First-principles data

two-atom system of uncharged Br and Hg in free space, lowest-energy electronic solution found, vs. two non-interacting atoms by scalar-relativistic LDA (remark: not checked against measurements) -> pair interaction energy at an interatomic distance of 2.4 Å -1.354 eV
solid Cu(C7H11N2)2 (C7H11N2 has SMILES CC([NH-])=CC1=NCCC1), molecular crystal, space group P-1, 2 formula units per primitive cell by rev-vdW-DF2 (remark: this method missed its lab check on differences between like compounds; probably too high, as the crystal has no thermal expansion or disorder) -> sublimation entropy ΔS_sub at 298 K and 1 bar 256 J/(mol K)
gas-phase reaction Zr(OtBu)4 + H2S → Zr(OtBu)3(SH) + tBuOH by transition-state theory on PBE0-D3(BJ) (remark: not checked against measurements; the saddle lies below the separated products; the barrier from the reactants' complex may be much higher) -> log10 of the effective first-order rate constant in s⁻¹ for 100 Pa of coreactant at 200 °C 0.1, log10 of the effective first-order rate constant in s⁻¹ for 100 Pa of coreactant at 300 °C 0.1, log10 of the effective first-order rate constant in s⁻¹ for 100 Pa of coreactant at 400 °C 0.1
a shorted capacitor of polar (Pca21) HfO2 (001) between N-ended ZrN(111) electrodes, 8 cation planes thick, rock-salt ZrN strained to fit the film, abrupt single-domain model, polarization counted from cubic fluorite by r2SCAN+rVV10 (remark: not checked against measurements; the electrode is strained by up to 6.9%; an electrode reconstructed) -> out-of-plane electric field Ez inside the film (negative if antiparallel to P) 6.9 MV/cm